formula, space group, case, functional, remark, result
rhombohedral ZnRhF₆, R3̄, -, HSE06, -, maximum local spin moment 0.796 μB
trigonal Sn₂S₃Te, P3̄m1, -, DD-r2SCANH, -, theoretical lowest direct bandgap 1.403 eV
Na2MgGeTe4, I-4, -, r²SCAN, doubtful: it relaxed to a cell whose proportions differ from the given one's by over 8%, volume per atom 35.2 Å³ per atom
orthorhombic Na₂NiPd₂Se₄, Fmmm, -, MACE-MPA-0 (machine-learned potential), doubtful: it relaxed to a cell whose proportions differ from the given one's by over 8%, enthalpy of formation -0.56 eV/atom
NaNCO, R-3, -, r²SCAN, -, theoretical VBM–CBM gap 5.51 eV
hexagonal WMo₃C₄, P6̄m2, -, PET-OMAD-S (machine-learned potential), -, volume per atom 10.2 Å³ per atom
L21 NbRu₂Al, -, uniaxially strained by +0.5% along [111], r²SCAN, without LO-TO splitting, highest Γ-point phonon frequency 308 cm⁻¹
Ga2AlSb3, C222, -, evGW@r2SCAN, -, theoretical lowest direct bandgap 1.344 eV
monoclinic Ba₂V₃O₉, P2₁, -, SevenNet-0 (machine-learned potential), without LO-TO splitting, highest Γ-point phonon frequency 871 cm⁻¹
cubic InN, -, uniaxially strained by +1.2% along [111], LDA, -, strain energy 1.363 meV per atom; axial stress under uniaxial loading (tensile positive) 2.558 GPa
Cd3HgTe4, R3m, -, r2SCAN+rVV10, doubtful: it includes the strain energy of another functional's geometry, enthalpy of formation -0.42 eV/atom
tetragonal MgLa₃Y₂, P4/mmm, uniaxially strained by +0.75% along [110], MACE-MPA-0 (machine-learned potential), -, frequency of the lowest Γ-point optical mode (negative values denote imaginary frequencies) 50.19 cm⁻¹